crystal, system, theory, remark, thermodynamic threshold (T = 0 K) [eV]
the gas-phase ion-pair formation e⁻ + Sb(NEtMe)2(OH) → Sb(NEtMe)2⁺ + OH⁻ + e⁻, -, PBE0-D3(BJ)//ωB97X-D3(BJ), not checked against measurements, 7.83
gas-phase ion-pair formation e⁻ + InMe2(NMe3) → InMe(NMe3)⁺ + CH3⁻ + e⁻, -, CCSD(T)//ωB97X-D3(BJ), not checked against measurements, 7.66
gas-phase dissociative ionization e⁻ + PtCl2(tmeda) → PtCl(tmeda)⁺ + Cl + 2 e⁻, tmeda: tetramethylethylenediamine, r²SCAN-D4//ωB97X-D3(BJ), not checked against measurements, 9.91
gas-phase dissociative ionization e⁻ + CrCp(NH2) → Cr(NH2)⁺ + Cp + 2 e⁻, -, PBE0-D3(BJ)//ωB97X-D3(BJ), not checked against measurements, 10.35
"GaH2⁻-forming DEA pathway of gaseous GaH2(hmds), e⁻ + GaH2(hmds) → GaH2⁻ + hmds", hmds: bis(trimethylsilyl)amido, r²SCAN-D4//ωB97X-D3(BJ), not checked against measurements, 2.76
the gas-phase ion-pair formation e⁻ + Cr(C2H4)(CO)5 → Cr(CO)5⁻ + C2H4⁺ + e⁻, -, ωB97M-V//ωB97X-D3(BJ), not checked against measurements, 9.46
the gas-phase dissociative electron attachment e⁻ + NiCp(OH) → NiCp⁻ + OH, -, CCSD(T)//ωB97X-D3(BJ), not checked against measurements; a ground state's spin is unsure, 3.37
gas-phase ion-pair formation e⁻ + GeMe2(NMe2) → GeMe2⁻ + NMe2⁺ (rearranged) + e⁻, -, PBE0-D3(BJ)//ωB97X-D3(BJ), not checked against measurements, 7.34
gas-phase dissociative electron attachment e⁻ + SiF3(hmds) → SiF2(hmds) + F⁻, hmds: bis(trimethylsilyl)amido, ωB97M-V//ωB97X-D3(BJ), not checked against measurements, 3.75
gas-phase ion-pair formation e⁻ + Te(NH2)(NEt2) → Te(NEt2)⁺ + NH2⁻ + e⁻, -, r²SCAN-D4//ωB97X-D3(BJ), not checked against measurements; a ground state's spin is unsure, 8.66
gas-phase dissociative ionization e⁻ + SiH2(SMe) → SiH2 + SMe⁺ (rearranged) + 2 e⁻, -, CCSD(T)//ωB97X-D3(BJ), not checked against measurements, 10.56
the gas-phase dissociative electron attachment e⁻ + LaCp2(SiH3) → LaCp2⁻ + SiH3, -, PBE0-D3(BJ)//ωB97X-D3(BJ), not checked against measurements; a ground state's spin is unsure, 2.06